{"compound": "clean Ge(111)-2×2 adatom surface", "system": "reaction GaCl3(g) → GaCl2* + Cl* (dissociative adsorption; GaCl2 goes to the Ge rest atom and Cl to the Ge adatom) at an adatom and the nearest rest atom (bare Ge and bare Ge), in-plane supercell area 1.66 nm²", "method": "r2SCAN+rVV10", "remark": "not checked against measurements", "E_ads before reaction (negative = bound) [eV]": -1.83, "energy of reaction, from isolated reactants to product [eV]": -1.48}
{"compound": "otherwise clean InP(001)-2×4 with mixed dimers", "system": "reaction H2(g) + Cl* → H* + HCl(g) (exchange with a surface group; the molecule's H atom bonds to the surface group's Cl atom, and the rest of the molecule stays on the surface) at a surface In atom, a neighbouring P bears H, 2.77 nm² cell", "method": "RPBE//r2SCAN+rVV10", "remark": "not checked against measurements", "E_ads before reaction (negative = bound) [eV]": 0.03, "E_rxn (separated products vs. separated reactants) [eV]": 1.10, "reaction energy to the adsorbed product state, referenced to the separated reactants, before desorption [eV]": 1.03, "E_des of the gaseous product [eV]": 0.07}
{"compound": "Si(100)-(2×1):H, one H per surface dimer atom", "system": "reaction Si-H* + Cu(hfac)2 → Si-Cu(hfac)* + Hhfac (ligand exchange on a hydrogen-ended surface), in-plane supercell area 1.18 nm²", "method": "r2SCAN+rVV10", "remark": "not checked against measurements", "E_ads before reaction (negative = bound) [eV]": -0.86, "E_rxn (separated products vs. separated reactants) [eV]": 0.48, "reaction energy at the most stable site found, from separated reactants to separated products [eV]": 0.23, "reaction energy to the adsorbed product state, referenced to the separated reactants, before desorption [eV]": -0.28, "E_des of the gaseous product [eV]": 0.76}
{"compound": "α-AlF3(01-12) with a single AlF3 ad-unit", "system": "ligand transfer F* + Al(NMe2)3 → NMe2* + AlF(NMe2)2, which hands NMe2 to the added Al atom (originally bonded to 5 F), 1.92 nm² slab cell", "method": "ωB97M-V//r2SCAN+rVV10", "remark": "not checked against measurements", "E_ads before reaction (negative = bound) [eV]": -2.94, "overall reaction energy for the lowest-energy surface structure found, separated reactants to separated products [eV]": -0.85}
{"compound": "amorphous HfOF2", "system": "ligand transfer F* + SiCl2(CH3)2 → Cl* + SiFCl(CH3)2, which hands Cl to a top Hf atom (originally bonded to 6 F), 1.39 nm² cell", "method": "rev-vdW-DF2//r2SCAN+rVV10", "remark": "not checked against measurements; one site of one small amorphous model", "E_ads before reaction (negative = bound) [eV]": -0.70, "reaction energy at infinite separation of both reactants and products [eV]": -0.16, "reaction energy to the adsorbed products, referenced to the separated reactants, excluding desorption [eV]": -0.53, "desorption energy (E_des) of the gas-phase product [eV]": 0.38}
{"compound": "hydroxylated monoclinic HfO2(-111), with 2.3 terminal OH, 2.3 bridging OH and 2.3 H2O per nm²", "system": "reaction O-H* + GaMe3 → O-GaMe2* + CH4 (first ligand exchange), 1.31 nm² cell", "method": "rev-vdW-DF2//r2SCAN+rVV10", "remark": "not checked against measurements; other bonds change too", "E_ads before reaction (negative = bound) [eV]": -0.78}
{"compound": "hydroxylated (101) surface of α-cristobalite SiO2, 4.9 OH nm⁻², all single silanols", "system": "reaction O-SbCl2* + H2S → O-SbCl(SH)* + HCl (co-reactant's ligand exchange; following O-H* + SbCl3 → O-SbCl2* + HCl; the grafted Sb is bonded to one O of the surface), in-plane supercell area 1.63 nm²", "method": "ωB97M-V//r2SCAN+rVV10 with a CCSD(T) cluster correction", "remark": "not checked against measurements", "E_ads before reaction (negative = bound) [eV]": -0.44, "E_rxn (separated products vs. separated reactants) [eV]": 0.32, "reaction energy to the adsorbed product state, referenced to the separated reactants, before desorption [eV]": 0.21, "E_des of the gaseous product [eV]": 0.11}
{"compound": "fluorinated α-Al2O3(0001) with 10.2 F/nm²", "system": "ligand transfer F* + HBr → Br* + HF, which hands Br to a top Al atom (originally bonded to 2 O and 2 F), 1.37 nm² slab cell", "method": "ωB97M-V//r2SCAN+rVV10", "remark": "not checked against measurements; the starting site has a lower form", "E_ads before reaction (negative = bound) [eV]": -0.33, "reaction energy at infinite separation of both reactants and products [eV]": 0.16}